DFT results

| Crystal | System | Method | Remark | Result |
|---|---|---|---|---|
| bare α-quartz SiO2(0001), closed by siloxane bridges | reaction ZrCp(NMe2)3 → Zr(C5H5)(NMe2)2* + NMe2* (dissociative adsorption), 1.44 nm² cell | r2SCAN+rVV10 | the saddle may be that of another motion | vibrational zero-point contribution to the energy barrier from the adsorbed state 0.02 eV; zero-point energy correction to the transition-state energy relative to the separated reactants 0.03 eV |
| H-terminated 4H-SiC(0001) (one H per surface Si atom) | etch step (*C)3Si• + SF6(g) → (*C)3SiF + SF5(g) (the dangling bond taking F from SF6), 0.98 nm² cell | r2SCAN+rVV10 | on the hexagonally stacked one of this polytype's two terraces | zero-point energy term ΔZPE in the reaction barrier from the adsorbed state -0.08 eV; ZPE correction to the transition-state energy relative to the separated reactants -0.08 eV; ZPE(adsorbed reactant state) − ZPE(separated reactants) 0 eV; zero-point energy correction to the reaction energy from separated reactants to separated products -0.06 eV |
| H-terminated Ge(111) (one H per surface Ge atom) | etch step (*Ge)SiH(OH)2 + HCl(g) → *GeH + SiHCl(OH)2(g) (HCl breaking the last Si-Ge back bond), 1.25 nm² cell | r2SCAN+rVV10 | - | zero-point energy term ΔZPE in the reaction barrier from the adsorbed state -0.06 eV; ZPE correction to the transition-state energy relative to the separated reactants 0.01 eV; ZPE(adsorbed reactant state) − ZPE(separated reactants) 0.06 eV; zero-point energy correction to the reaction energy from separated reactants to separated products 0.04 eV |
| slab of Si₀.₅Ge₀.₅(100) with OH and H bonded to the Si and Ge atoms of each dimer, respectively, on alternating sides of the row | etch step (*GeH)(*Si)2Si(OH) + HCl(g) → (*GeH)(*Si)2SiCl + H2O(g) (HCl replacing OH), at the Si that starts bonded to O at 1.66, Si at 2.35, Si at 2.36 and Ge at 2.47 Å, whose 1.66 Å bond breaks, 1.22 nm² cell | r2SCAN+rVV10 | one random arrangement of the alloy | zero-point energy term ΔZPE in the reaction barrier from the adsorbed state 0.08 eV; ZPE correction to the transition-state energy relative to the separated reactants 0.14 eV; ZPE(adsorbed reactant state) − ZPE(separated reactants) 0.06 eV; zero-point energy correction to the reaction energy from separated reactants to separated products 0.06 eV |
| clean wurtzite ZnO(101̄0) surface | etch step CF3I(g) → CF3 (on 1 O) + I (on 2 Zn) (CF3I breaking its C-I bond), 1.34 nm² cell | r2SCAN+rVV10 | - | zero-point energy term ΔZPE in the reaction barrier from the adsorbed state -0.03 eV; ZPE correction to the transition-state energy relative to the separated reactants -0.01 eV; ZPE(adsorbed reactant state) − ZPE(separated reactants) 0.01 eV; ZPE correction to the reaction energy (separated reactants → product) 0.04 eV |
| bare RuO₂(110) surface | etch step CHF3(g) → CHF2 (on 1 O and 1 Ru) + F (on 1 Ru) (CHF3 breaking its C-F bond), 1.18 nm² cell | r2SCAN+rVV10 | r2SCAN+rVV10's magnetism here may be an artefact | difference in zero-point energy between the transition state and the adsorbed state (TS minus adsorbed) -0.08 eV; zero-point energy correction to the transition-state energy, relative to the separated reactants -0.04 eV; ZPE contribution to the adsorption energy of the unreacted adsorbed state 0.04 eV; zero-point energy correction to the reaction energy, from separated reactants to product 0.03 eV |
| Si(100)-(2×1), with one F on each dimer atom | etch step (*Si)2(*SiF)SiF + Cl2(g) → (*Si)2SiClF + *SiClF (Cl2 breaking the Si-Si dimer bond), 1.18 nm² cell | r2SCAN+rVV10 | - | zero-point energy term ΔZPE in the reaction barrier from the adsorbed state -0.01 eV; ZPE correction to the transition-state energy relative to the separated reactants 0.00 eV; ZPE(adsorbed reactant state) − ZPE(separated reactants) 0.01 eV |
| β-Si3N4(10-10) with 4.5 NH2 and 4.5 NH per nm² | etch step (*N)SiF3 + HF(g) → *NH + SiF4(g) (HF breaking the last Si-N back bond, with a neighbouring group of the surface as the proton's relay; once the site has reacted with 2 HF; the site also has a dative bond to *NH2), 1.32 nm² cell | r2SCAN+rVV10 | - | zero-point energy term ΔZPE in the reaction barrier from the adsorbed state -0.11 eV; ZPE correction to the transition-state energy relative to the separated reactants -0.05 eV; ZPE(adsorbed reactant state) − ZPE(separated reactants) 0.06 eV; zero-point energy correction to the reaction energy from separated reactants to separated products 0.05 eV |
| (111) surface of SrF₂ | ligand transfer F* + AlCl(CH3)2 → CH3* + AlFCl(CH3), which hands CH3 to a top Sr atom (originally bonded to 7 F), 1.29 nm² cell | r2SCAN+rVV10 | - | difference in zero-point energy between the transition state and the adsorbed state (TS minus adsorbed) -0.04 eV; zero-point energy correction to the transition-state energy, relative to the separated reactants 0.03 eV; ZPE contribution to the adsorption energy of the unreacted adsorbed state 0.07 eV; zero-point energy correction to the reaction energy, from separated reactants to separated products -0.04 eV |
| (1̄11) surface of monoclinic HfO₂, hydroxylated with 2.3 terminal and 2.3 bridging OH per nm² | reaction O-H* + O-AlMe2* → (O)2AlMe* + CH4 (later ligand exchange; following O-H* + AlMe3 → O-AlMe2* + CH4; the grafted Al is bonded to one O and one OH of the surface), 1.31 nm² cell | r2SCAN+rVV10 | - | ZPE correction to the activation barrier -0.13 eV; zero-point correction to the reaction energy to the separated products -0.04 eV |
| 2×1-reconstructed clean Ge(001) | reaction S (adatom) + Ge (top layer) → S (top layer) + Ge (adatom) (an adatom's exchange into the top layer), 2.56 nm² cell | r2SCAN+rVV10 | - | zero-point energy correction to the activation energy -0.03 eV; change in zero-point energy on reaction -0.02 eV |
| W(110) with its terrace covered by 0.9 Cl per nm² | etch step *WO + *Cl → WOCl(g) (the W is an adatom, and takes Cl from the terrace), 1.13 nm² cell | r2SCAN+rVV10 | the saddle may be that of another motion | ZPE correction to the activation energy -0.01 eV |
| bare Cu2O(111) | reaction TiCl4 → TiCl3* + Cl* (dissociative adsorption), 1.24 nm² cell | r2SCAN+rVV10 | other bonds change too | vibrational zero-point contribution to the energy barrier from the adsorbed state -0.02 eV; zero-point energy correction to the transition-state energy relative to the separated reactants -0.01 eV; zero-point correction to the reaction energy from the separated reactants to the product -0.01 eV |
| (001) surface of SnF₄ | ligand transfer F* + AlCl(CH3)2 → Cl* + AlF(CH3)2, which hands Cl to a top Sn atom (originally bonded to 6 F), 1.65 nm² cell | r2SCAN+rVV10 | - | difference in zero-point energy between the transition state and the adsorbed state (TS minus adsorbed) -0.01 eV; zero-point energy correction to the transition-state energy, relative to the separated reactants 0.06 eV; ZPE contribution to the adsorption energy of the unreacted adsorbed state 0.07 eV; zero-point energy correction to the reaction energy, from separated reactants to separated products 0.00 eV |
| bare monoclinic ZrO2(-111) | reaction GaMe3 → GaMe2* + Me* (dissociative adsorption), 1.33 nm² cell | r2SCAN+rVV10 | the saddle may be that of another motion | vibrational zero-point contribution to the energy barrier from the adsorbed state -0.04 eV; zero-point energy correction to the transition-state energy relative to the separated reactants -0.02 eV |
| hydroxylated C-type (bixbyite) In₂O₃(111) with 3.4 bridging OH per square nanometre | etch step *In + *OH + HF(g) + HF(g) → *In-F + HF(g) + H2O(g) (HF turning OH into H2O, with a second HF as the proton's relay), 1.78 nm² cell | r2SCAN+rVV10 | the saddle covers only a later part of the step; the saddle may be that of another motion | zero-point correction to the activation barrier (from the start of the path) -0.03 eV; ZPE correction to the transition-state energy relative to the separated reactants 0.18 eV |